MFM capacitor at 0 V (ferroelectric: tetragonal P4mm PbTiO₃ (001), both electrodes: Cu (001)), t_FE = 16 cation layers, TiO₂ bottom termination, PbO top termination, fcc Cu strained to the FE lattice, sharp interfaces, single domain, P↑ (spontaneously flipped from P↓) / LDA on r2SCAN+rVV10 geometries (remark: the same calculation in HSE06 missed its lab check; the electrode is strained by up to 8.7%; a band edge is near the Fermi level in r2SCAN+rVV10, so carriers may spill into the film) / electron barrier (interface that the polarization points away from) 0.70 eV / electron barrier (interface that the polarization points toward) 0.06 eV / hole barrier (interface that the polarization points away from) 0.90 eV / hole barrier (interface that the polarization points toward) 1.55 eV
the reaction Mo((CH3)3CN)2(N(CH3)2)2(g) + 2 SiH3N(CH3)2(g) → MoSi2(s) + 2 CH3C(CH2)CH3(g) + 4 CH3NCH2(g) + 6 H2(g) + N2(g) / r2SCAN+rVV10//rev-vdW-DF2 (remark: this method missed its lab check, putting depositions too far uphill) / electronic reaction energy 5.80 eV / reaction free energy with each gas at 1 bar (200 °C) -1.88 eV / reaction free energy with each gas at 1 bar (300 °C) -3.23 eV / reaction free energy with each gas at 1 bar (400 °C) -4.58 eV
CaF2 (Fm-3m), vacancy of F next to a vacancy of F, in its lowest form at each charge / r²SCAN (remark: not checked against measurements) / relaxation volume (charge +1, Fermi level at the valence band top) 1.8 Å³ / relaxation volume (charge +1, Fermi level at the conduction band bottom) 12.6 Å³
monoclinic HfO₂ (P2₁/c), Ba–Ti complex (Ba_Hf–Ti_Hf), charge -3, spin 1/2, about C1 symmetry, nucleus: O with 1 Ti at 1.83 Å, 1 Hf at 2.03 Å and 1 Ba at 2.40 Å, 1.83 Å from the atom with the most spin / DD-PBE0 on HSE06 geometries / isotropic ¹⁷O hyperfine coupling a 5.38 MHz / axial ¹⁷O hyperfine coupling b (A∥ = a + 2b) -1.00 MHz / quadrupole coupling eQVzz/h of ¹⁷O 2.12 MHz / net spin on the atom (in its Voronoi cell) -0.014 electrons
V2N (P-31m), interstitial Li / RPBE on r2SCAN geometries (remark: not checked against measurements) / solution energy (against bulk Li) 3.79 eV
InSb (F-43m) with Bi on 6.25% of the Sb sites (9.0×10²⁰ cm⁻³), periodic array of neutral dopants, at the undoped r2SCAN+rVV10 lattice, no spin-orbit coupling / TASK on r2SCAN geometries (remark: not checked against measurements) / shift of the valence band edge on doping (aligned at the host's cores) 0.034 eV / spectral weight kept by the valence band edge 99 % / share of the valence band edge on Bi 5.4 % / shift of the conduction band edge on doping (aligned at the host's cores) -0.058 eV / spectral weight kept by the conduction band edge 99 % / share of the conduction band edge on Bi 3.1 %
pristine C54 TiSi₂(001), O atom (bonded to 2 Si and Ti of the surface) of reacted SO2 (split into 2 × O (on Si and Ti) and S (on Si and Ti)), adsorbed at a surface density of 0.64 × 10¹⁴ per cm² / RPBE ΔSCF on r2SCAN+rVV10 geometries (remark: not checked against measurements; the thin slab distorts; the surface is metastable, as it has a lower form; other products may be lower) / core-level O 1s binding-energy shift (relative to O bonded to S in gaseous SO2, after adding the adsorbate-free surface's work function) -4.82 eV
SiI₂N(CH₃)₂* scission to SiIN(CH₃)₂* + I* on Si-terminated ZrSi₂ (021) (axis convention c < a < b) / RPBE//rev-vdW-DF2 (remark: not checked against measurements) / reaction energy (each species adsorbed separately) -1.20 eV
adsorbed SiH₃Cl on Si-terminated NbSi₂(101̄2) carrying 9.1 pre-adsorbed Cl per nm², periodic surface cell of 1.53 square nanometres / r2SCAN+rVV10//rev-vdW-DF2 (remark: the same calculation in rev-vdW-DF2 missed its lab check on clean surfaces; the surface itself rearranges; the layer rearranges into a lower form than its reference; an adsorbed state may be short-lived; the layer has a lower arrangement that the search missed; the search may have missed a lower arrangement of the layer; may include a further rebuilding of the surface) / adsorption energy (negative if bound) -0.29 eV
ordered Hf₀.₅Zr₀.₅O₂ (Pc), Sr-on-Hf substitution (Sr_Hf), μ_tot(q = +2) = 2 μB, μ_tot(q = +1) = 1 μB / HSE (remark: the same atoms are lower as another defect; the carrier changes its orbital on the way; the host also self-traps holes; from an extrapolated curve; such barriers missed their lab check, and real ones can be far lower) / classical capture barrier from the configuration-coordinate curves (hole capture at charge +1) 0.09 eV / Marcus capture barrier (hole capture at charge +1) 0.11 eV
Nb (Im-3m), Y on Nb's site at the 1/2⟨111⟩ screw dislocation, Burgers vector 1/2⟨111⟩, line along ⟨111⟩, one defect per 8.5 Å of line / GGA-PBEsol / distance from Y to its nearest atom (at the core) 2.87 Å / Löwdin charge of Y (at the core) -0.29 e / distance of its best site from the core's centre 1.3 Å / excess Voronoi volume of its best site in the clean core 2.8 %
rock salt ZnO with Li on 16.7% of the cation sites and Y on 16.7% of the cation sites, stress-free, one quasi-random Zn32Li8Y8O48 cell / r2SCAN+rVV10 (remark: not checked against measurements) / lattice constant a 4.355 Å